Q: What does RPBE//r2SCAN+rVV10 give for the removal of one surface atom as AuCl(g) on Cl-covered Au(111) at a coverage of 13.7 Cl atoms/nm², starting from the clean surface (lateral cell area of 0.87 nm²) (remark: not checked against measurements; a rebuilt layer, which a real surface needn't reach; an upper bound)?
A: The energy cost of removal at the easiest site found, with any ligands abstracted from the surface is 0.74 eV.

Q: What does HISS give for Cr on La's site in hexagonal La2O3 (P-3m1) (net spin 5 μB at charge -2 and 4 μB at charge -3) (remark: one charge is never the lowest (negative U); the spin is unsure; it has rearranged away from the named sites)?
A: The mass-weighted lattice relaxation ΔQ between the -2 and -3 charge states is 5.66 amu^½ Å and the ΔR_max between charge states -2 and -3 is 0.45 Å.

Q: What does HSE give for near-interface C_Si–H complex in SiO2/Si(001) model 3 (3.6 Å from interface 1 on the Si side) (remark: one site in one model; not checked against measurements)?
A: The binding energy E_b referenced to an isolated H atom, positive for a bound state, with the defect charge unchanged at 0 is 2.10 eV, the E_b vs. free H atom (E_F = E_V of Si, positive if bound) is 2.10 eV, the binding energy relative to an isolated H atom with the Fermi level at Si midgap (positive = bound) is 2.10 eV and the binding energy referenced to a single H atom in vacuum (n-type limit with E_F at the Si CBM, positive for exothermic binding) is 2.38 eV.

Q: What does HSE give for the Na(i) defect in monoclinic hafnium oxide (remark: a lower state may be missing; the carriers may be the host's own; the host's gap may be too narrow; this method missed its lab check)?
A: The (0/+) thermodynamic transition level below the conduction band edge is 0.29 eV.

Q: What does GGA-PBEsol give for titanium aluminide (P4/mmm, no. 123) (CuAu-type (L1₀), relaxed shear in the (111)[1-10] slip system) (remark: the same calculation in r2SCAN missed its lab check)?
A: The ideal shear strength (ISS) taken as the first peak in true stress is 7.60 GPa.

Task: estimate the r2SCAN ΔSCF on r2SCAN+rVV10 geometries result for a Cr atom (in CrHO3; bonded to 3 O, and to O of the surface) of the adsorbed product of the step O-CrO2Cl* + H2O → O-CrO2(OH)* + HCl (earlier: CrO2Cl2 binds at O-H and loses Cl as HCl) on α-cristobalite SiO2(101) surface with 4.9 single silanol groups per nm² (surface coverage 0.61 nm⁻²) (remark: its lab check passed, but had no case like this; its calibration, in a metal, may not carry over; the product may have lower forms; less sure, as electrons probably drifted into a level that the hole pulls down; functionals disagree widely; less sure for a transition metal in a compound).
Answer: Cr 2p3/2 core-level binding energy (CLBE, from the surface's pre-adsorption vacuum level, aligned to one measured peak) 585.73 eV

Q: What does r²SCAN give for an O atom (bonded to 3 Ga; 3.14 Å from the defect) at interstitial H (charge +1; as a hydroxyl; nearest metals Ga at 2.2 Å, Ga at 2.4 Å, Ga at 2.5 Å, In at 2.9 Å and Ga at 3.3 Å) in amorphous In-Ga oxide (In:Ga = 1:2) (remark: not checked against measurements; a learned potential made the glass; without the cell's charged background, about 0.2 eV higher per unit of positive charge; with the core hole its sign may differ)?
A: The initial-state O 1s binding energy relative to the average for oxygen in the defect-free film is 0.04 eV and the initial-state ΔBE(O 1s) vs. the same atom without the defect is 0.03 eV.

Q: What does rev-vdW-DF2 give for the reaction SiH3CH3* → SiH2CH3* + H* on Si-terminated tetragonal MoSi2(112) precovered with 2.4 (CH3)3CN per nm² (1.65 nm² cell)?
A: The length of the breaking Si-H bond in the transition state is 1.73 Å, the ν_imag of the transition state (magnitude, slab frozen) is 566 cm⁻¹, the total net Bader charge of the adsorbed species in the TS geometry is -0.27 e and the zero-point energy contribution to the forward activation barrier is -0.09 eV.

Task: estimate the DD-r2SCAN + one-dimensional multiphonon theory with HSE06 coupling result for a defect pair of vanadium replacing silicon and a carbon vacancy in 4H-silicon carbide (C(h) and Si(h) sites, M = 1 μB (q = 0) and 0 μB (q = -1)) (remark: the spin is unsure; a lower electronic state was found; the carrier changes its orbital on the way; such values missed their lab check badly, and real capture can be far faster).
Answer: electron-capture cross section of the 0 charge state at 300 K, direct multiphonon process 2.9e-20 cm²

Q: What does HSE give for nitrogen on the oxygen site with added fluorine near the interface of a-SiO2 on a-InGaZnO4 (distance from interface 1 into the amorphous InGaZnO4: 3.0 Å) (remark: one site in one model)?
A: The net magnetic moment (spin only) in charge state 0 is 0.00 μB.

Task: estimate the r²SCAN result for vacancy-mediated migration of tantalum in dinickel silicide (Pnma, no. 62) (Ni sublattice, paired with V_Ni, lattice parameters b < a < c) (remark: not checked against measurements).
Answer: solute–vacancy binding energy (positive = attractive) 0.30 eV

Task: estimate the rev-vdW-DF2 with HSE06 band edges result for the Sb(Te) defect in zincblende cadmium telluride (F-43m, no. 216) (chemical potentials referenced to the elemental phases) (remark: not checked against measurements).
Answer: defect formation energy E^f for a mid-gap Fermi level 1.41 eV and thermodynamically stable charge state at E_F = E_VBM + E_g/2 -1 e

Q: What does LDA on r2SCAN+rVV10 geometries give for a free-standing (001) film of 6 cation layers cut from polar orthorhombic (Pca21) HfO2 (polar axis c, 1×2 cell, with 2 × (OH⁻ added on the positive face and H⁺ added on the negative face), doped with 1 Ca for Hf and 1 O vacancy per 52 Å² cell, dopants in the outermost cation layer at the polarization's negative face) (remark: not checked against measurements; sensitive to the arrangement of H)?
A: The doping-induced shift of the vacuum level at the positive polar face relative to that at the negative polar face is -0.94 eV.

Q: What does r2SCAN with half a core hole give for an O atom (neighbours In at 2.07 Å (which has 5 O), In at 2.15 Å (5 O), In at 2.21 Å (6 O), In at 2.30 Å (6 O)) in amorphous In2O3 (defect-free, quenched sample 5, 1 eV broadening, energy scale calibrated to ZnO's measured peak) (remark: not checked against measurements; a learned potential made the glass)?
A: The absolute height of the 1st of 2 peaks in the oxygen K-edge absorption spectrum is 1.03 Mb and the σ_abs at O K-edge peak 2 of 2 is 0.81 Mb.

Task: estimate the HSE06 on r2SCAN geometries result for a Zn atom (bonded to 4 O; 3.61 Å from the defect) at an O vacancy (charge +2; the missing O was bonded to 3 In and 1 Zn; nearest metals Zn at 2.0 Å, In at 2.2 Å, In at 2.6 Å, Zn at 2.8 Å and In at 3.2 Å) in amorphous mixed oxide of indium, gallium and zinc in the atomic proportions 2:1:2 (remark: such values missed their lab check; a learned potential made the glass).
Answer: ⁶⁷Zn C_Q -16.6 MHz

Q: What does B3LYP-D4/C-PCM with no outer waters give for [Pt(CH3N5)(OH)4(H2O)]⁰(aq) (octahedral, singlet, ligand bound by 1 ring N, protonated at ring N; ligand, in any protonation state: 5-aminotetrazolate)?
A: The d(Pt–N_ring) is 2.057 Å, the shortest platinum–hydroxide bond length is 1.965 Å, the longest Pt–O(hydroxide) bond length is 2.030 Å and the bond length R(Pt–OH₂) is 2.115 Å.